Simulation summary

At the r²SCAN level, Ta2O5 (space group Pmmn) shows a length of lattice vector a of 3.836 angstrom, a unit-cell parameter b of 13.01 angstrom and a c lattice constant of 3.876 angstrom.
According to GGA-PBEsol, MgLa2GeO6 (space group R-3) has a length of lattice vector a of 5.510 angstrom and a c lattice constant of 13.25 angstrom.